Computed values

We ran r²SCAN on Rh$_{6}$Ga$_{5}$Sn (space group Cmmm) and found that its real dielectric function ε$_{1}$(633 nm) is 3.3 and its imaginary relative permittivity (2nk) at 633 nm is 14.

When NaUO(PO$_{4}$) (space group C2/c) is calculated with r²SCAN+U, the uranium 6d occupation number per atom is 1.4, the uranium 6d band centre (filled states only, valence band top at zero) is -5.36 eV, the uranium 5f occupation number per atom is 2.8, the uranium 5f band centre (filled states only, valence band top at zero) is -0.98 eV, the phosphorus 3p occupation number per atom is 1.0 and the phosphorus 3p band centre (filled states only, valence band top at zero) is -7.22 eV.

We ran r²SCAN+rVV10 on Rb2OsCl6 (space group I4/mmm) and found that its calculated band gap E$_{g}$ is 0.3 eV.

When Ti$_{6}$CoNi (space group I4/mmm) is calculated with r²SCAN, the maximum spin moment within an atomic sphere is 1.31 μB.